Within r²SCAN shifted to the HSE06 gap, NaLiZrSe$_3$ (space group P2$_1$/m) is found to have a refractive index at 589 nm (at 39° from a) of 2.68, a refractive index at 589 nm (at 49° from c) of 2.91 and a refractive index at 589 nm (along b) of 3.74.
K$_4$Na$_2$Si$_6$O$_{15}$ (space group C2/c) was studied in r2SCAN meta-GGA, where its field gradient Vzz (Na) equals 1.57 ×10²¹ V/m², its field gradient's asymmetry (Na) equals 0.38, its quadrupole coupling size (Na) equals 3.95 MHz and its highest NQR line (Na) equals 2.02 MHz.